Na2ScSbSe4 (space group P2/m) by PBEsol -> lattice constant a 6.990 Å, unit-cell parameter b 3.986 Å, length of lattice vector c 7.251 Å, theoretical density 4.577 g/cc, average nearest-neighbor distance 2.805 Å, ∠(a, c) of the conventional cell 108.3 °
RuCu8Al3 (space group P3m1), neutral antisite aluminum on the copper sublattice (site 2 of 8), calculated in a cell of 36 atoms by HSEsol -> N(E) within ~0.4 eV of EF 0.307 states/eV per atom
Mn4Fe3RuNi4Ga4 (space group P-43m) by PBEsol -> ΔHf -0.19 eV per atom
B-type Sc2O3, vanadium-for-scandium substitution (site 3 of 3), 1-in-12 replacement by vdW-DF-cx (remark: doubtful: it includes the strain energy of another functional's geometry) -> substitutional energy 3.64 eV
Ga3AlN3P (space group R3m), carbon-for-nitrogen substitution, 1-in-12 replacement by HSE06 (remark: doubtful: it includes the strain energy of another functional's geometry) -> substitutional energy 3.02 eV
PtSeTe (space group P21/m), (001) surface, 13.6 Å film by PBEsol -> vacuum work function 4.86 eV
HfVMn4 (space group F-43m), neutral Hf vacancy, 24-atom cell by LAK (remark: doubtful) -> N(E) within ~0.4 eV of EF 0.854 states/eV per atom, electron spin polarization in an energy window around EF -26.99 %, net spin magnetic moment per cell 37.21 μ_B, largest local spin magnetic moment μ_spin 3.253 μ_B
SnSi6Ge7 (space group Cm), neutral germanium-site vacancy (site 4 of 7), calculated in a cell of 42 atoms by HSE06 -> theoretical energy separation between the highest filled and lowest empty states 0.000 eV